Calculated properties

ScLaAgCu [F-43m] was studied in HSEsol (remark: doubtful), where its average Fermi velocity equals 4.607 10⁵ m/s. Cu3Pt [Pm-3m] was studied in HSE06 hybrid DFT (remark: doubtful), where its average Fermi velocity equals 8.217 10⁵ m/s. Within r2SCAN meta-GGA, ScZrRuRh [F-43m] (remark: doubtful) is found to have an average Fermi velocity of 4.099 10⁵ m/s. WTi [Fd-3m] was studied in MS-B86bl (remark: doubtful), where its average Fermi velocity equals 4.093 10⁵ m/s. Within AM05, HfGe [Cmcm] (remark: doubtful) is found to have an average Fermi velocity of 4.816 10⁵ m/s. Within WC+SOC, Y2PdAg [P4/mmm] (remark: doubtful) is found to have an average Fermi velocity of 4.671 10⁵ m/s. Zr2NiIn [P4/mmm] was studied in r2SCAN meta-GGA, where its average Fermi velocity equals 2.991 10⁵ m/s. TiIrCoAl [F-43m] was studied in DFT (PBEsol), where its average Fermi velocity equals 3.360 10⁵ m/s, its Voigt–Reuss–Hill shear modulus equals 95.95 GPa, its aggregate Young's modulus Y (VRH) equals 251.2 GPa, its C11 equals 301.8 GPa, its C12 equals 177.8 GPa and its C44 equals 128.6 GPa. Within BEEF-vdW, Y2CuIn [P4/mmm] (remark: doubtful) is found to have an average Fermi velocity of 2.803 10⁵ m/s. RhPtZnCd [Pmmm] was studied in MS0 (remark: doubtful), where its average Fermi velocity equals 6.798 10⁵ m/s. AgZr [P-3m1] was studied in r2SCAN meta-GGA (remark: doubtful), where its average Fermi velocity equals 3.109 10⁵ m/s. Within r2SCAN meta-GGA, RuLiZn2 [Fm-3m] (remark: doubtful) is found to have an average Fermi velocity of 5.391 10⁵ m/s.